[DFT-r2SCAN] MgCuSi2As4 in I-4: occupied As 4p band center relative to the Fermi level = -2.80 eV
[r²SCAN shifted to the HSE06 gap] Am2GeMoO8 in I-4: refractive index extrapolated to infinite wavelength = 2.21, high-frequency relative permittivity = 4.90, n(589 nm) = 2.35, double refraction at long wavelengths = 0.055, birefringence at a wavelength of 589 nm = 0.051, photon energy at which the direct absorption coefficient reaches 1 μm⁻¹ = 2.51 eV
[DFT-r2SCAN] Cu2 Ga2 Ni3 in #12: mean net atomic charge of Ni from Bader analysis = -0.18 e, mean net atomic charge of Cu from Bader analysis = -0.06 e, mean net atomic charge of Ga from Bader analysis = 0.33 e
[DFT-r2SCAN] Ir1 P4 Si4 in #1: mean net atomic charge of Ir from Bader analysis = -0.92 e, mean net atomic charge of Si from Bader analysis = 1.71 e, mean net atomic charge of P from Bader analysis = -1.48 e
[r²SCAN+U] Br5 Cs2 I1 U1 in #107: I 5p-band center vs. VBM (occupied states) = -1.20 eV, occupation n_4p per Br atom = 5.4, Br 4p-band center vs. VBM (occupied states) = -1.98 eV
[DFT-r2SCAN] samarium(III) nitride (SmN) in #225: incompressibility = 158 GPa
[r²SCAN+SOC] Bi1 Ca2 F1 in #129: valence-band spin splitting Δ_v = 0.00 meV, valence-band spin-splitting coefficient α = 0.00 eV Å, CB spin splitting = 0.00 meV, linear spin-splitting coefficient of the conduction band = 0.00 eV Å
[DFT-r2SCAN] Pd1 Pt9 Ti2 in #123: D(E_F) with spin-orbit interaction = 0.78 per eV per atom
[DFT-r2SCAN] Mn1 S3 Y1 in #62: occupation n_4d per Y atom = 1.8, occupation n_3d per Mn atom = 5.3, occupied Mn 3d band center relative to the Fermi level = -3.55 eV, occupation n_3p per S atom = 4.8, occupied S 3p band center relative to the Fermi level = -3.48 eV
[DFT-r2SCAN] Ag4 Ca3 In1 in #123: interband ε_2 at 0.5 eV = 85, interband ε_2 at 0.75 eV = 46, interband ε_2 at 1 eV = 41, interband ε_2 at 1.25 eV = 24, interband ε_2 at 1.5 eV = 15, interband ε_2 at 2 eV = 9.7
[r²SCAN+rVV10] Hf3 Rb4 S14 in #15: mean Rb Bader volume = 27.7 Å³, mean Hf Bader volume = 12.1 Å³, mean S Bader volume = 28.4 Å³
[r²SCAN+rVV10] Ba5 I1 S4 in #12: NN Ba–S separation = 3.10 angstrom, NN Ba–I separation = 3.42 angstrom
[r²SCAN+rVV10] La3 Pt1 Te2 in #139: NN La–Pt separation = 2.74 angstrom, NN La–Te separation = 3.25 angstrom
[DFT-r2SCAN] Co3 Nb1 Ti4 in #47: 3d-projected local density of states at the Fermi level per eV per titanium atom = 0.77, 4d-projected local density of states at the Fermi level per eV per niobium atom = 1.02, 3d-projected local density of states at the Fermi level per eV per cobalt atom = 0.29
[DFT-r2SCAN] CrRe2O8 in C2/m: average spin moment per Cr atom including induced moments = 3.83 Bohr magnetons
[DFT-r2SCAN] Mg1 O24 P6 Zr4 in #7: ΔE_hull = 6 meV atom⁻¹, crystal binding energy relative to isolated atoms = 6.19 eV per atom, density = 3.21 g/cm³